| formula | case | functional | remark | result |
|---|---|---|---|---|
| amorphous ternary oxide containing indium and zinc in a mole ratio of 1 to 5 | O atom (bonded to 4 Zn; 2.97 Å from the defect) at interstitial H (charge -1; as H on metal; nearest metals Zn at 1.6 Å, Zn at 1.9 Å, Zn at 2.4 Å, Zn at 2.4 Å and Zn at 2.9 Å) | HSE06 on r²SCAN geometries | such values missed their lab check; a learned potential made the glass; usually not the lowest form at this charge | electric quadrupole coupling constant C_Q of the O-17 nucleus -2.07 MHz |
| ZrO₂ (Pca2₁) | (101)-oriented film, -1% biaxial strain | r²SCAN+rVV10 | - | volumetric mass density 6.105 g/cc; effective frequency of the polar lattice vibrations 315 cm^-1 |
| gas-phase reaction CH3CH(CH3)NCHCHNC(CH2)CH3 → CH3C(CH2)NCHCHNC(CH3)CH3 + H | - | PBE0-D3(BJ) | not checked against measurements | reaction enthalpy at 298 K 294.6 kJ mol⁻¹; ΔrS at 298 K, 1 bar 115 J/(mol K) |
| bare Ru(0001) | reaction Hf(NMe2)4 → Hf(NMe2)3* + NMe2* (Hf(NMe2)4 = tetrakis(dimethylamido)hafnium), 1.01 nm² cell | rev-vdW-DF2//r²SCAN+rVV10 | not checked against measurements | reaction energy before product desorption, relative to the separated reactants -3.24 eV |
| unimolecular decomposition of isolated Co(OH)⁻ to OH⁻ and atomic Co | - | ωB97M-V//ωB97X-D3(BJ) | not checked against measurements | D(0 K) 3.14 eV |
| reaction Se(OH)₂⁺(g) → Se(OH)(g) + OH⁺(g) | - | ωB97M-V//ωB97X-D3(BJ) | not checked against measurements | D(0 K) 7.07 eV |
| dissociation of H from adsorbed SiH₃OC(CH₃)(CHC(CH₃)(O)), leaving SiH₂OC(CH₃)(CHC(CH₃)(O))* with H* also adsorbed, on the Si-terminated (111) facet of NiSi₂ | - | harmonic transition-state theory on RPBE//rev-vdW-DF2 | - | log10 of the backward rate constant in site⁻¹ s⁻¹ at 300 °C and unit coverages 1.5; log10 of the reactive sticking coefficient at 300 °C -11.5 |
| amorphous InGaZnO₄ quenched at 270 K/ps | Zn atom (bonded to 4 O and 1 H; to 4 O without the defect; 2.10 Å from the defect) at interstitial H (charge -1; as H on metal; nearest metals In at 1.8 Å, Zn at 2.1 Å, In at 2.8 Å, Ga at 3.1 Å and Zn at 3.3 Å) | LAK on r²SCAN geometries | such values missed their lab check; a learned potential made the glass; usually not the lowest form at this charge; includes a lasting rearrangement of the glass; the sign means little, as η is near 1 | ⁶⁷Zn quadrupolar coupling constant C_Q -24.8 MHz |
| gaseous InMe2(NH3) | name: amminedimethylindium | binary-encounter-Bethe (BEB) theory on Hartree-Fock orbitals with an ωB97M-V threshold | not checked against measurements | electron-impact TICS at 8 eV 0.602 Å²; electron-impact TICS at 10 eV 1.26 Å²; electron-impact TICS at 12 eV 2.06 Å²; electron-impact TICS at 15 eV 3.49 Å²; electron-impact TICS at 20 eV 6.36 Å²; electron-impact TICS at 30 eV 10.3 Å² |
| atomic H adsorbed on Si-terminated tetragonal MoSi2(112) precovered with 12.1 Si per nm² | 1.24 nm² cell | rev-vdW-DF2 | this method missed its lab check on clean surfaces; the surface itself rearranges; the layer rearranges into a lower form than its reference | reaction energy of formation from gaseous H₂ -0.58 eV; ΔE_ads relative to the clean surface (positive = weaker adsorption) -0.06 eV |
| amorphous ternary oxide containing gallium and zinc in a mole ratio of 1 to 5 | O atom (neighbours Zn at 1.93 Å (which has 4 O), Zn at 1.95 Å (3 O), Ga at 1.96 Å (4 O), Zn at 1.97 Å (4 O); 2.86 Å from the defect) at an O vacancy (charge +2; the missing O was bonded to 4 Zn; nearest metals Zn at 2.4 Å, Zn at 2.5 Å, Zn at 2.5 Å, Zn at 2.7 Å and Zn at 3.6 Å) | r2SCAN meta-GGA | such values missed their lab check; a learned potential made the glass | electric quadrupole coupling constant C_Q of the O-17 nucleus 2.34 MHz; EFG tensor asymmetry 0.41 |
| clean (101̄0) face of ZnO in the wurtzite structure | etch step CH3Cl(g) → CH3 (on 1 O) + Cl (on 2 Zn) (CH3Cl breaking its C-Cl bond), cell area 1.34 nm² | r²SCAN+rVV10 | charges from the smooth valence density | q_Bader(reacting Zn) at the TS 1.24 e; q_Bader(reacting O) at the TS -1.16 e; q_Bader(reacting C) at the TS 0.10 e; q_Bader(reacting Cl) at the TS -0.49 e |